First-principles data

formula & symmetry & system & functional & remark & result \\
\hline
reaction TaCl* + H* → Ta* + HCl* on Al-terminated Al$_{3}$Ta(110) & - & - & optB88-vdW//rev-vdW-DF2 & this method puts whole depositions too far uphill & ΔE$_{rxn}$ (species adsorbed separately) 2.11 eV \\
gas-phase dissociative ionization e⁻ + AlMe(NHMe) → AlMe⁺ + NHMe + 2 e⁻ & - & - & PBE0-D3(BJ)//ωB97X-D3(BJ) & not checked against measurements & thermodynamic threshold energy at 0 K 10.33 eV \\
baddeleyite-type HfO$_{2}$ & - & Cr atom occupying a Hf lattice site, spin-polarized, total moment 2 μB at charge state +2 and 1 μB at charge state +1 & r2SCAN meta-GGA & the same atoms are lower as another defect; the spin is unsure; one charge would lose its carrier to a band; such values missed their lab check & effective phonon energy ħΩ in charge state +2, along the +2/+1 configuration coordinate 22 meV; Franck–Condon energy E$_{FC}$ in final charge state +1, from the ground-state geometry of initial charge state +2 0.89 eV; Huang–Rhys factor S for relaxation in charge state +1 from the geometry of charge state +2 24; effective phonon energy ħΩ in charge state +1, along the +2/+1 configuration coordinate 29 meV; luminescence band width at 0 K for capture of an electron by the defect with charge +2 0.48 eV \\
EtOH adsorbed on hydroxylated β-Ga2O3(010), with 5.8 terminal OH and 5.8 bridging OH per nm² & - & coverage 0.73 × 10¹⁴ cm⁻², molecular state & HSE06-D3//r2SCAN+rVV10 & not checked against measurements & ΔE$_{ads}$ (negative means binding) -0.97 eV \\
hcp Re & P6$_{3}$/mmc & - & RPBE + Boltzmann transport & the phonons aren't converged; the lattice has imaginary phonons at 295 K in one or more functionals & ρ$_{a}$(373 K), phonon-limited 21.5 micro-ohm cm; phonon-limited electrical resistivity along c at 373 K 15.0 micro-ohm cm; ρ$_{ph}$,avg at 373 K (average over directions) 18.8 micro-ohm cm \\
Lu$_{2}$Mo$_{2}$C$_{3}$ & C2/m & r²SCAN geometry, b < c < a setting & r2SCAN + SOC & - & ρλ (constant λ, from direction-averaged σ) 26.7 ×10⁻¹⁶ Ω m² \\
w-AlN with Be at 18.8% of the metal sites and charge-balancing vacancies at 6.25% of the N sites & - & zero pressure, one Al$_{39}$Be$_{9}$N$_{45}$ SQS & HSE06 hybrid DFT & the same calculation in r2SCAN+rVV10 missed its lab check & kt2 (electromechanical coupling) 7.0 % \\
densified a-SiO$_{2}$ & - & one CH4 molecule, min.-energy site, 1 cell, d(center–nearest atom) = 2.84 Å in pristine glass, min. contact d(H···O) = 2.25 Å & rev-vdW-DF2 on r2SCAN+rVV10 geometries & not checked against measurements; the glass is a bond-switching model & solution energy (relative to the free gas, negative if bound) 0.23 eV \\
a bilayer of α-In2Se3-type In2S3 (fourfold side down) on α-In2Se3-type In2S3 (fourfold side up) sliding from AcBbA BcCaB to AcBbA CaAbC stacking & - & sites lettered from the bottom, anions in capitals & DFT-LDA & not checked against measurements; a layer's own planes slip at some shifts, so it may keep its form only by symmetry; the LDA lacks long-range dispersion & interlayer BE 9.38 meV/Å^2 \\
chain-C6(ad) → CCCCC(ad) + C(ad) on the Si termination of NbSi$_{2}$(10$\bar{1}$2) & - & chain-C6: a chain of bare carbon atoms & harmonic transition-state theory on r2SCAN+rVV10//rev-vdW-DF2 & the same calculation in rev-vdW-DF2 missed its lab check on barriers; the surface itself rearranges & 200 °C forward rate constant, log10(k/s⁻¹) -7.9; 300 °C forward rate constant, log10(k/s⁻¹) -4.1; 400 °C forward rate constant, log10(k/s⁻¹) -1.4; log10 of the reverse rate constant in s⁻¹ at 300 °C, per site at unit coverages 1.0 \\
clean RuAl(110) & - & C atom (bonded to 3 C, and to Ru of the surface) of intact adsorbed Pt(MeCp)Me3, adsorbate coverage of 1.00 per nm² & r2SCAN ΔSCF on r2SCAN+rVV10 geometries & not checked against measurements; partly dissociated, with a bond stretched by over 18%; at best metastable, as a reacted form is lower & core-level C 1s binding-energy shift (relative to C bonded to 3 C and Pt in gaseous Pt(MeCp)Me3, after adding the adsorbate-free surface's work function) -1.61 eV; initial-state part of the C 1s shift (relative to C bonded to 3 C and Pt in gaseous Pt(MeCp)Me3, after adding the adsorbate-free surface's work function) 0.72 eV; final-state (screening) part of the C 1s shift (relative to C bonded to 3 C and Pt in gaseous Pt(MeCp)Me3, after adding the adsorbate-free surface's work function) -2.33 eV \\
Si-doped InAs (F-43m, 6.6×10²⁰ cm⁻³, 3.7% of As sites substituted) & - & ordered neutral dopants, r2SCAN+rVV10 lattice parameters of the pristine host, spin-orbit coupling neglected & HSE06 on r2SCAN geometries & not checked against measurements & VBM energy of the doped crystal relative to the pristine VBM, after alignment at the host cores 0.145 eV; remaining spectral weight at the top of the valence band 92 %; Si-projected weight of the valence-band edge 5.6 %; conduction-band shift ΔE$_{c}$ relative to the undoped crystal, aligned at the host cores 0.106 eV; band-unfolding weight of the CBM state 98 %; Si contribution to the conduction band minimum 1.2 % \\